Calculated properties

[r2SCAN on HSE06 geometries] MgO in Fm-3m, Na on Mg's site next to a vacancy of Mg, charge 0, spin 3/2, about Cs symmetry, nucleus: O with 5 Mg at 2.04 to 2.08 Å, 3.05 Å from the atom with the most spin, mean of 2 alike: quadrupole coupling eQVzz/h of ¹⁷O = -1.40 MHz, net spin on the atom (in its Voronoi cell) = 0.160 electrons
[r2SCAN on HSE06 geometries] α-Al2O3 in R-3c, Ga on Al's site next to a vacancy of Al, charge 0, spin 3/2, about C1 symmetry, nucleus: O with 3 Al at 1.86 to 1.93 Å, 3.28 Å from the atom with the most spin (remark: a state with opposed spins is lower; the ground state is unsure): quadrupole coupling eQVzz/h of ¹⁷O = -11.3 MHz, net spin on the atom (in its Voronoi cell) = 0.696 electrons
[PBEsol on HSE06 geometries] HfSiO4 in I41/amd, P on Si's site next to Ti on Hf's site, charge -2, spin 1/2, about C1 symmetry, nucleus: O with 1 Si at 1.62 Å, 1 Ti at 2.05 Å and 1 Hf at 2.21 Å, 2.05 Å from the atom with the most spin (remark: the sign means little, as η is near 1): quadrupole coupling eQVzz/h of ¹⁷O = 2.28 MHz
[HSE06] HfO2 in Pca2_1, La_Hf–Ta_Hf pair, charge -3, spin 1/2, about C1 symmetry, nucleus: O with 1 Ta at 2.05 Å, 2 Hf at 2.07 Å and 1 La at 2.57 Å, 2.05 Å from the atom with the most spin (remark: the electron may be partly the host's own; the sign means little, as η is near 1): quadrupole coupling eQVzz/h of ¹⁷O = -1.32 MHz, field-gradient asymmetry η = 0.91
[r2SCAN on HSE06 geometries] ZrSiO4 in I41/amd, F on O's site next to interstitial H, charge -1, spin 1/2, about C1 symmetry, nucleus: O with 1 Si at 1.61 Å and 2 Zr at 2.19 Å, 2.19 Å from the atom with the most spin, the higher in isotropic coupling's size of 2 such (remark: the sign means little, as η is near 1): quadrupole coupling eQVzz/h of ¹⁷O = 2.55 MHz
[r2SCAN on HSE06 geometries] argutite (GeO2), Cu_Ge, charge 0, spin 3/2, about Cs symmetry, nucleus: O with 2 Ge at 1.85 Å and 1 Cu at 1.95 Å, 1.95 Å from the atom with the most spin, mean of 2 alike: quadrupole coupling eQVzz/h of ¹⁷O = 7.82 MHz, net spin on the atom (in its Voronoi cell) = 0.142 electrons
[r2SCAN on HSE06 geometries] monoclinic ZrO2 in P2_1/c, Ca_Zr–H_i pair, charge 0, spin 1/2, about C1 symmetry, nucleus: O with 1 H at 1.83 Å, 2 Zr at 2.02 to 2.09 Å and 1 Ca at 2.25 Å, 2.77 Å from the atom with the most spin (remark: this charge is never the stable one): quadrupole coupling eQVzz/h of ¹⁷O = 1.58 MHz, net spin on the atom (in its Voronoi cell) = 0.021 electrons
[HSE06] cubic Y2O3, Hf_Y, charge 0, spin 1/2, on the Y site with 6 O at a mean 2.28 Å, about C1 symmetry, nucleus: O with 4 Y at 2.21 to 2.29 Å, 4.47 Å from the atom with the most spin (remark: the sign means little, as η is near 1): quadrupole coupling eQVzz/h of ¹⁷O = -0.90 MHz, field-gradient asymmetry η = 0.92
[r2SCAN on HSE06 geometries] zinc-blende InP in F-43m, O on P's site next to S on P's site, charge +1, spin 1/2, about Cs symmetry, nucleus: O with 4 In at 2.30 to 2.31 Å, part of the defect, 2.31 Å from the atom with the most spin (remark: this charge is never the stable one): quadrupole coupling eQVzz/h of ¹⁷O = -0.20 MHz, net spin on the atom (in its Voronoi cell) = 0.097 electrons
[PBEsol on HSE06 geometries] rutile TiO2 in P42/mnm, Re on Ti's site, charge 0, spin 3/2, about D2h symmetry, nucleus: O with 3 Ti at 1.92 to 2.00 Å, 4.62 Å from the atom with the most spin, mean of 4 alike (remark: the sign means little, as η is near 1): quadrupole coupling eQVzz/h of ¹⁷O = -1.21 MHz
[r2SCAN on HSE06 geometries] low quartz (SiO2), Zr_Si–Zr_Si pair, charge -1, spin 1/2, about C1 symmetry, nucleus: O with 2 Zr at 1.93 to 1.98 Å, 1.98 Å from the atom with the most spin (remark: a lower, rearranged state exists; the sign means little, as η is near 1): quadrupole coupling eQVzz/h of ¹⁷O = -1.42 MHz
[r2SCAN on HSE06 geometries] HfZrO4 in Pc, La_Zr–H_i pair, polar orthorhombic phase, Hf and Zr in alternate (001) planes, charge -1, spin 1/2, about C1 symmetry, nucleus: O with 2 Zr at 2.02 to 2.24 Å, 1 Hf at 2.09 Å and 1 H at 2.12 Å, 2.24 Å from the atom with the most spin (remark: this charge is never the stable one): quadrupole coupling eQVzz/h of ¹⁷O = 1.75 MHz, net spin on the atom (in its Voronoi cell) = 0.046 electrons
[r2SCAN on HSE06 geometries] rutile SnO2 in P4_2/mnm, Mn_Sn, charge -1, spin 2, about C2h symmetry, nucleus: O with 2 Sn at 2.00 to 2.01 Å and 1 Mn at 2.12 Å, 2.12 Å from the atom with the most spin, mean of 2 alike: quadrupole coupling eQVzz/h of ¹⁷O = 5.59 MHz, net spin on the atom (in its Voronoi cell) = 0.059 electrons
[r2SCAN on HSE06 geometries] InGaZnO4 in P2/m, W_In–Zn_Ga pair, Ga and Zn ordered in rows, charge 0, spin 1, on the In site with 6 O at a mean 2.19 Å, about Cs symmetry, nucleus: O with 1 Zn at 2.02 Å, 1 W at 2.03 Å and 2 In at 2.21 to 2.23 Å, 2.03 Å from the atom with the most spin, mean of 2 alike (remark: sensitive to the k-mesh): quadrupole coupling eQVzz/h of ¹⁷O = 0.84 MHz, net spin on the atom (in its Voronoi cell) = 0.046 electrons
[PBEsol on HSE06 geometries] beta-Ga2O3, C_i, charge +1, spin 1/2, about C1 symmetry, nucleus: O with 1 C at 1.40 Å and 2 Ga at 1.93 to 2.10 Å, 1.4 Å from the atom with the most spin (remark: this charge is never the stable one; the sign means little, as η is near 1): quadrupole coupling eQVzz/h of ¹⁷O = -6.42 MHz